Formula & Symmetry & System & Theory & Distance from O to its nearest atom (at the core, charge 0) [Å] & Löwdin charge of O (at the core, charge 0) [e] & Distance of its best site from the core's centre (charge 0) [Å] & Excess Voronoi volume of its best site in the clean core (charge 0) [%] \\
\hline
Ge & Fd$\bar{3}$m & interstitial oxygen atom at a 90° Shockley partial dislocation, Burgers vector 1/6⟨112⟩, line along ⟨110⟩, glide plane (111), core structure: glide set, with the single-period reconstruction, one defect per 16.1 Å of line & r2SCAN & 1.79 & -0.72 & 1.1 & 1.8 \\